| Formula | Symmetry | Method | Remark | Result | measured |
|---|---|---|---|---|---|
| monoclinic Rb2Li2Zn2Te3S | C2, monoclinic | MACE-MPA-0 (machine-learned potential) | - | isotropic shear modulus μ (Hill approximation) 9.87 GPa; Hill-averaged Young's modulus 25.32 GPa; highest Γ-point phonon frequency of the simulation cell 364.9 cm-1; mixing enthalpy with respect to I-4m2 RbLiZnTe2 and I-4m2 RbLiZnS2 14.94 meV atom⁻¹; Poisson's ratio (Hill) 0.283; polycrystalline P-wave velocity 2.811 km/s | - |
| CoNi2Cu | P4/mmm | EAM (force field) | - | isotropic shear modulus μ (Hill approximation) 74.19 GPa; Hill-averaged Young's modulus 192.9 GPa; C11 287.3 GPa; C12 65.32 GPa; C13 132.4 GPa; C33 212.8 GPa | - |
| monoclinic W3Se3S2Te | Cm, monoclinic | PET-OMat-S+D3(BJ) (machine-learned potential) | - | isotropic shear modulus μ (Hill approximation) 34.59 GPa; Hill-averaged Young's modulus 85.72 GPa; highest Γ-point phonon frequency of the simulation cell 399.2 cm-1; mixing enthalpy with respect to Cm W3S5Te and Cm W3Se5Te 5.493 meV atom⁻¹; Poisson's ratio (Hill) 0.239 | - |
| TiV7O16 | P1 | MACE-MPA-0 (machine-learned potential) | - | isotropic shear modulus μ (Hill approximation) 61.73 GPa; Hill-averaged Young's modulus 164.7 GPa; highest Γ-point phonon frequency of the simulation cell 733.9 cm-1; mixing enthalpy with respect to Pbca TiO2 and Pbca VO2 2.572 meV atom⁻¹; Poisson's ratio (Hill) 0.334; polycrystalline P-wave velocity 7.674 km/s | - |
| triclinic AuN2Te | P-1, triclinic | r²SCAN+D3(BJ) | - | isotropic shear modulus μ (Hill approximation) 4.87 GPa; Hill-averaged Young's modulus 12.72 GPa; Poisson's ratio (Hill) 0.305 | - |
| rock-salt KCl | - | PET-OMAD-S (machine-learned potential) | - | isotropic shear modulus μ (Hill approximation) 9.80 GPa; Hill-averaged Young's modulus 24.86 GPa; C11 41.25 GPa; C12 6.20 GPa; C44 6.51 GPa; Poisson's ratio (Hill) 0.268 | shear modulus 9.47 GPa (300 K), Young's modulus 24.25 GPa (NaCl structure, polycrystal, 298 K, Voigt-Reuss-Hill average of single-crystal constants, from single-crystal elastic constants), C11 39.5 GPa (single crystal), C12 7.04 GPa (single crystal, 298 K, adiabatic), C44 6.28 GPa (single crystal), Poisson's ratio 0.273 (rock salt, single crystal, 298 K, Hill average of single-crystal elastic constants, ultrasonic pulse) |
| tetragonal BaPd2InGe | P4/nmm, tetragonal | PET-OMAD-S (machine-learned potential) | - | isotropic shear modulus μ (Hill approximation) 21.33 GPa; Hill-averaged Young's modulus 58.62 GPa; C11 110.3 GPa; C12 49.74 GPa; C13 69.13 GPa; C33 105.5 GPa | - |
| trigonal BaSr5N3H3 | P31m, trigonal | r2SCAN | - | isotropic shear modulus μ (Hill approximation) 22.61 GPa; Hill-averaged Young's modulus 56.85 GPa; mixing enthalpy with respect to P-3m1 Ba2NH and P-3m1 Sr2NH 2.786 meV atom⁻¹; Poisson's ratio (Hill) 0.257; polycrystalline P-wave velocity 4.031 km/s; transverse wave speed c_T in a polycrystalline solid 2.304 km/s | - |
| tetragonal Mg4Pd5Cu | P4/mmm, tetragonal | MACE-MPA-0 (machine-learned potential) | doubtful: the cell is unstable against strain in DFT | isotropic shear modulus μ (Hill approximation) 35.45 GPa; Hill-averaged Young's modulus 94.77 GPa; C11 116.5 GPa; C12 87.70 GPa; C13 86.05 GPa; C33 117.6 GPa | - |
| hexagonal Mg4IrRhGe2 | P-6m2, hexagonal | PET-OMat-S (machine-learned potential) | - | isotropic shear modulus μ (Hill approximation) 52.93 GPa; Hill-averaged Young's modulus 133.5 GPa; C11 195.8 GPa; C12 94.53 GPa; C13 44.89 GPa; C33 122.3 GPa | - |
| AuAgCu2 | Pmmm | EAM (force field) | - | isotropic shear modulus μ (Hill approximation) 30.64 GPa; Hill-averaged Young's modulus 84.80 GPa; Poisson's ratio (Hill) 0.384; polycrystalline P-wave velocity 3.646 km/s; transverse wave speed c_T in a polycrystalline solid 1.584 km/s; θ_D from elastic constants 217.5 K | - |
| cubic TaMo3C4 | Pm-3m, cubic | PET-MAD-S 1.6 (machine-learned potential) | - | isotropic shear modulus μ (Hill approximation) 92.00 GPa; Hill-averaged Young's modulus 250.2 GPa; highest Γ-point phonon frequency of the simulation cell 514.8 cm-1; Poisson's ratio (Hill) 0.360; polycrystalline P-wave velocity 6.439 km/s; transverse wave speed c_T in a polycrystalline solid 3.012 km/s | - |
| tetragonal Zr4O4TeS3 | I4mm, tetragonal | MACE-MPA-0+D3(BJ) (machine-learned potential) | - | isotropic shear modulus μ (Hill approximation) 50.40 GPa; Hill-averaged Young's modulus 125.0 GPa; highest Γ-point phonon frequency of the simulation cell 639.9 cm-1; Poisson's ratio (Hill) 0.240 | - |
| Ta8Pt | Fmmm | PET-MAD-S 1.6 (machine-learned potential) | - | isotropic shear modulus μ (Hill approximation) 59.47 GPa; Hill-averaged Young's modulus 159.3 GPa; Poisson's ratio (Hill) 0.340; polycrystalline P-wave velocity 3.772 km/s; transverse wave speed c_T in a polycrystalline solid 1.859 km/s; θ_D from elastic constants 238.8 K | - |
| monoclinic BaSr3Cd4Sb4Br4 | Pm, monoclinic | PET-MAD-S 1.6 (machine-learned potential) | - | isotropic shear modulus μ (Hill approximation) 13.48 GPa; Hill-averaged Young's modulus 34.09 GPa; highest Γ-point phonon frequency of the simulation cell 152.7 cm-1; Poisson's ratio (Hill) 0.265; polycrystalline P-wave velocity 2.849 km/s; transverse wave speed c_T in a polycrystalline solid 1.612 km/s | - |
| cubic RhAsSe | P213, cubic | PET-OMAD-S (machine-learned potential) | - | isotropic shear modulus μ (Hill approximation) 76.59 GPa; Hill-averaged Young's modulus 193.2 GPa; C11 267.6 GPa; C12 68.85 GPa; C44 64.27 GPa; Poisson's ratio (Hill) 0.262 | - |
| ZrTiI4 | Cm | rVV10 | - | isotropic shear modulus μ (Hill approximation) 14.69 GPa; Hill-averaged Young's modulus 37.47 GPa; Poisson's ratio (Hill) 0.275 | - |
| hexagonal Sr3As2P | P-62m, hexagonal | MACE-MPA-0 (machine-learned potential) | - | isotropic shear modulus μ (Hill approximation) 25.21 GPa; Hill-averaged Young's modulus 63.04 GPa; C11 68.13 GPa; C12 28.86 GPa; C13 23.99 GPa; C33 90.65 GPa | - |
| monoclinic PtAu3In2 | C2/m, monoclinic | PET-OMAD-S (machine-learned potential) | doubtful: it relaxed to a cell whose proportions differ from the given one's by over 8% | isotropic shear modulus μ (Hill approximation) 21.79 GPa; Hill-averaged Young's modulus 61.64 GPa; Poisson's ratio (Hill) 0.414; polycrystalline P-wave velocity 3.143 km/s; transverse wave speed c_T in a polycrystalline solid 1.202 km/s; θ_D from elastic constants 153.1 K | - |
| rhombohedral NaYTl2Cl6 | R-3, rhombohedral | PET-OMat-S (machine-learned potential) | - | isotropic shear modulus μ (Hill approximation) 5.54 GPa; Hill-averaged Young's modulus 14.86 GPa; C11 25.59 GPa; C12 14.31 GPa; C13 10.25 GPa; C33 20.80 GPa | - |
| monoclinic MgCd3SSe3 | Cm, monoclinic | PET-MAD-S 1.6 (machine-learned potential) | - | isotropic shear modulus μ (Hill approximation) 16.54 GPa; Hill-averaged Young's modulus 44.77 GPa; Poisson's ratio (Hill) 0.354; polycrystalline P-wave velocity 3.900 km/s; transverse wave speed c_T in a polycrystalline solid 1.855 km/s; θ_D from elastic constants 206.5 K | - |
| tetragonal La4Fe2AlGaC2 | I4/mmm, tetragonal | HSE06 | doubtful | isotropic shear modulus μ (Hill approximation) 41.14 GPa; Hill-averaged Young's modulus 103.6 GPa; highest Γ-point phonon frequency of the simulation cell 663.2 cm-1; Poisson's ratio (Hill) 0.260 | - |
| Cu8Ni4InSn3 | I4mm | PET-OMat-S (machine-learned potential) | - | isotropic shear modulus μ (Hill approximation) 35.76 GPa; Hill-averaged Young's modulus 98.09 GPa; highest Γ-point phonon frequency of the simulation cell 225.8 cm-1; mixing enthalpy with respect to P4/nmm Cu2NiSn and P4/nmm Cu2NiIn -1.275 meV atom⁻¹; Poisson's ratio (Hill) 0.371; polycrystalline P-wave velocity 4.385 km/s | - |
| trigonal GaAl2N2P | P3m1, trigonal | MACE-MPA-0 (machine-learned potential) | - | isotropic shear modulus μ (Hill approximation) 46.84 GPa; Hill-averaged Young's modulus 125.2 GPa; C11 198.0 GPa; C12 77.19 GPa; C13 90.51 GPa; C33 250.4 GPa | - |
| cubic LaScAl4 | F-43m, cubic | SevenNet-0 (machine-learned potential) | - | isotropic shear modulus μ (Hill approximation) 24.19 GPa; Hill-averaged Young's modulus 65.75 GPa; C11 111.6 GPa; C12 60.67 GPa; C44 23.37 GPa; Poisson's ratio (Hill) 0.359 | - |
| orthorhombic NiPt2AgCu4 | Pmm2, orthorhombic | SevenNet-l3i5 (machine-learned potential) | - | isotropic shear modulus μ (Hill approximation) 47.96 GPa; Hill-averaged Young's modulus 131.3 GPa; highest Γ-point phonon frequency of the simulation cell 253.1 cm-1; mixing enthalpy with respect to Pmm2 Ni3AgCu4 and Pmm2 Pt3AgCu4 -5.430 meV atom⁻¹; Poisson's ratio (Hill) 0.369; polycrystalline P-wave velocity 4.306 km/s | - |
| TiHf2NbO8 | Cmmm | MACE-MPA-0 (machine-learned potential) | - | isotropic shear modulus μ (Hill approximation) 83.12 GPa; Hill-averaged Young's modulus 218.6 GPa; Poisson's ratio (Hill) 0.315; polycrystalline P-wave velocity 6.585 km/s; transverse wave speed c_T in a polycrystalline solid 3.421 km/s; θ_D from elastic constants 495.3 K | - |
| BaSrFe2Rh2P4 | C222 | MACE-MPA-0 (machine-learned potential) | - | isotropic shear modulus μ (Hill approximation) 39.08 GPa; Hill-averaged Young's modulus 101.4 GPa; highest Γ-point phonon frequency of the simulation cell 369.0 cm-1; mixing enthalpy with respect to I-4m2 BaFeRhP2 and I-4m2 SrFeRhP2 9.326 meV atom⁻¹; Poisson's ratio (Hill) 0.297; polycrystalline P-wave velocity 4.755 km/s | - |
| monoclinic Si2GeO6 | C2, monoclinic | MACE-MPA-0 (machine-learned potential) | - | isotropic shear modulus μ (Hill approximation) 38.25 GPa; Hill-averaged Young's modulus 87.78 GPa; mixing enthalpy with respect to P3221 SiO2 and P3221 GeO2 8.072 meV atom⁻¹; Poisson's ratio (Hill) 0.147; polycrystalline P-wave velocity 5.508 km/s; transverse wave speed c_T in a polycrystalline solid 3.542 km/s | - |
| trigonal Fe9PtPd2 | P-3m1, trigonal | EAM (force field) | - | isotropic shear modulus μ (Hill approximation) 45.44 GPa; Hill-averaged Young's modulus 123.4 GPa; C11 232.5 GPa; C12 110.8 GPa; C13 90.15 GPa; C33 254.0 GPa | - |
| monoclinic Ba2Hf3O8 | C2/m, monoclinic | SevenNet-0 (machine-learned potential) | - | isotropic shear modulus μ (Hill approximation) 35.84 GPa; Hill-averaged Young's modulus 95.48 GPa; Poisson's ratio (Hill) 0.332; polycrystalline P-wave velocity 4.461 km/s; transverse wave speed c_T in a polycrystalline solid 2.237 km/s; θ_D from elastic constants 292.1 K | - |
| monoclinic MgZn3S3Te | Pm, monoclinic | PET-OMat-S (machine-learned potential) | - | isotropic shear modulus μ (Hill approximation) 24.01 GPa; Hill-averaged Young's modulus 63.16 GPa; Poisson's ratio (Hill) 0.315 | - |